DFT results

With r²SCAN+rVV10, we obtain for RbKNa2Bi2Si2O7(CO3)2 (P1) an effective mass of electrons of 1.08 mₑ.
Calculations on clinoenstatite-type magnesium metagermanate with r²SCAN+rVV10, without spin-orbit coupling, over all directions yield an effective mass of electrons of 0.39 mₑ.
With r²SCAN+rVV10, we obtain for rhombohedral aluminum arsenate (R-3) an effective mass of electrons of 0.47 mₑ.
With HSE06 with spin-orbit coupling where it matters, over all directions, we obtain for monoclinic AlInO3 (C2/m) an effective mass of electrons of 0.33 mₑ.